DFT results

- (101)-oriented alpha-cristobalite SiO2 with a silanol number of 4.9 OH/nm2 (all single silanols), reaction O-SiH2(NEt2)* + H2O → O-SiH(NEt2)(OH)* + H2 (co-reactant's ligand exchange; following O-H* + SiH2(NEt2)2 → O-SiH2(NEt2)* + HNEt2; the grafted Si is bonded to one O of the surface), 1.63 nm² cell: RPBE//r2SCAN+rVV10 (remark: not checked against measurements; includes a rearrangement after desorption) desorption energy of the gaseous product -0.84 eV
- β-Si3N4(0001) with 6.0 NH2 and 6.0 NH per nm², etch step (*N)2(*NH)SiCl + H2O(g) → (*N)2(*NH)Si(OH) + HCl(g) (H2O replacing Cl), 1.50 nm² cell: r2SCAN+rVV10 (remark: not checked against measurements; a better way to the gas may need less) desorption energy of the gaseous product 0.32 eV
- otherwise hydrogen-covered germanium (001)-(2×1) surface, reaction SnH2* → Sn* + H2(g) (elimination from an adsorbed fragment; the group's H leaves with one of its own H atoms) bridging neighbouring atoms of two dimers in one row (Ge and Ge), 2.56 nm² cell: HSE06-D3(BJ)//r2SCAN+rVV10 with a ωB97M-V cluster correction (remark: not checked against measurements; includes a rearrangement after desorption) desorption energy of the gaseous product -0.25 eV
- (001) surface of SnF4, ligand transfer F* + BCl3 → Cl* + BFCl2, which hands Cl to a top Sn atom (originally bonded to 6 F; already with 2 Cl in place of as many F), 1.65 nm² cell: ωB97M-V//r2SCAN+rVV10 (remark: not checked against measurements; includes a rearrangement after desorption; the product has a lower form) desorption energy of the gaseous product 0.01 eV
- beta-Ga2O3(010) bearing 5.8 terminal OH/nm² and 5.8 bridging OH/nm², etch step *Ga + *OH + HI(g) → *Ga-I + H2O(g) (HI turning OH into H2O), 1.37 nm² cell: r2SCAN+rVV10 (remark: not checked against measurements; a better way to the gas may need less) desorption energy of the gaseous product 1.41 eV
- MgCl2(10-14), ligand transfer Cl* + HI → I* + HCl, which hands I to a top Mg atom (originally bonded to 5 Cl), 1.56 nm² cell: HSE06-D3(BJ)//r2SCAN+rVV10 (remark: not checked against measurements; includes a rearrangement after desorption) desorption energy of the gaseous product -0.24 eV
- pristine GaSb(110), etch step *Ga + *SbH2 + HCl(g) → *Ga-Cl + SbH3(g) (HCl turning SbH2 into SbH3; once the site has reacted with 2 HCl), 1.58 nm² cell: rev-vdW-DF2//r2SCAN+rVV10 (remark: not checked against measurements; a better way to the gas may need less) desorption energy of the gaseous product 0.66 eV
- hydroxylated monoclinic HfO2(-111) with 2.3 terminal OH, 2.3 bridging OH and 2.3 H2O per nm², reaction O-H* + ZrCp(NMe2)3 → O-Zr(C5H5)(NMe2)2* + HNMe2 (first ligand exchange), 1.31 nm² cell: HSE06-D3(BJ)//r2SCAN+rVV10 (remark: not checked against measurements; includes a rearrangement after desorption) desorption energy of the gaseous product -0.42 eV
- slab of AlN(10-10) with one OH adsorbed at each top-layer Al site and one H at each top-layer N site, etch step *Al + *NH + HCl(g) + H2O(g) → *Al-Cl + *NH-H + H2O(g) (HCl splitting its H-Cl bond over Al and NH, with H2O as the proton's relay), 0.93 nm² cell: rev-vdW-DF2//r2SCAN+rVV10 (remark: not checked against measurements; a better way to the gas may need less; the surface is metastable, as it has a lower form) desorption energy of the gaseous product 0.44 eV
- ZrO2(001) (monoclinic, clean surface), etch step *OH + *OH → *O + H2O(g) (H2O forming from OH and a neighbouring OH; once the site has reacted with 2 HF), 1.07 nm² cell: HSE06-D3(BJ)//r2SCAN+rVV10 (remark: not checked against measurements; a better way to the gas may need less; the surface is metastable, as it has a lower form) desorption energy of the gaseous product 1.38 eV
- H-covered Si(100)-(2×1) at 1 ML (one H per dimer atom), reaction Si-H* + VOCl3 → Si-VOCl2* + HCl (ligand exchange on a hydrogen-ended surface), 1.18 nm² cell: HSE06-D3(BJ)//r2SCAN+rVV10 with a ωB97M-V cluster correction (remark: not checked against measurements; includes a rearrangement after desorption) desorption energy of the gaseous product -0.31 eV